Simulation summary

| Compound | Space group | Case | Functional | Result | experiment |
|---|---|---|---|---|---|
| CsRbCuSb | #40 | - | r²SCAN+rVV10 | total magnetic moment per atom 0.0 μ_B/atom | - |
| CaNi3Mn4O12 | Im-3 | - | r2SCAN | theoretical density 5.60 g cm⁻³; E_hull (compound itself excluded from the hull) 91 meV per atom; E_coh per atom 5.03 eV/atom | - |
| NaLiNi2O4 | #12 | - | r²SCAN+U | mass of O2 liberated in step 1 per unit mass of starting material 3.8 % | - |
| K6Ir2O7 | #12 | - | r2SCAN | calculated band gap 0.9 eV | - |
| Sr2MnTcO6 | #164 | - | r²SCAN+U | largest atomic magnetic moment 2.51 μ_B; spontaneous magnetization 0.00 T; energy change from FM to the most stable non-FM ordering -168 meV per magnetic atom | - |
| K2CaMnCl6 | #148 | - | r²SCAN+U | mean atomic volume 29 Å^3/atom | - |
| CaMn2N3 | #151 | - | r2SCAN | largest atomic magnetic moment 3.16 μ_B; spontaneous magnetization 1.28 T; absolute spin polarisation at the Fermi level 32 %; energy change from FM to the most stable non-FM ordering 7 meV per magnetic atom | - |
| zinc cyanamide (ZnCN2) | #119 | - | r2SCAN | ε_inf 3.49 | - |
| FeVO3 | Cmcm | - | r²SCAN+U | theoretical density 3.58 g cm⁻³; E_hull (compound itself excluded from the hull) 33 meV per atom | - |
| TlSr2MnO5 | P4/mmm | - | r²SCAN+U | largest atomic magnetic moment 3.13 μ_B; spontaneous magnetization 0.00 T; energy change from FM to the most stable non-FM ordering -95 meV per magnetic atom | - |
| CsHgP | P63/mmc | - | r²SCAN+rVV10 | formation energy per atom -0.4 eV/atom | - |
| CsBi2Br7 | #62 | - | HSEsol | total magnetic moment per atom 0.0 μ_B/atom | - |
| LiRhO2 | #227 | - | r2SCAN | QTAIM atomic charge q(O) -1.11 e | - |
| Ba2ScRuO6 | #225 | bands: r2scan | r2SCAN | frontier d-band width W 1.23 eV; magnitude of the largest tight-binding hopping matrix element of the frontier d bands 0.127 eV; energy spread of the frontier d-orbital levels 0.00 eV | - |
| Sr2NiPoO6 | C2/m | - | r²SCAN+U | theoretical density 6.78 g cm⁻³; E_hull (compound itself excluded from the hull) -9 meV per atom | - |
| Tl2AgSbSe4 | I-42m | - | r²SCAN+rVV10 | mean atomic volume 28 Å^3/atom | - |
| Cr3V2O10 | #8 | - | r²SCAN+U | formation energy per atom -2.3 eV/atom | - |
| RbSnVSe4 | #4 | - | r²SCAN+rVV10 | mean atomic volume 30 Å^3/atom | - |
| KAlGe3O8 | #84 | - | r²SCAN+rVV10 | B_0 175 GPa | - |
| manganese(III) fluoride (MnF3) | #14 | - | r²SCAN+U | theoretical density 3.58 g cm⁻³ | MnF3 (triclinic, distorted rhombohedral, P-1): density = 3.66 g/cm³ (powder, X-ray diffraction) |
| LiAuC2 | #187 | - | r2SCAN | total magnetic moment per atom 0.0 μ_B/atom | - |
| La2NiAs2 | #194 | - | r2SCAN | mean atomic volume 24 Å^3/atom | - |
| Na3AgS2 | Ibam | - | r²SCAN+rVV10 | formation energy per atom -1.0 eV/atom | - |
| LiBr | F-43m | - | HSE06 | calculated smallest direct band-gap energy E_g,dir 6.17 eV | LiBr (NaCl structure, Fm-3m): band gap = 7.6 eV |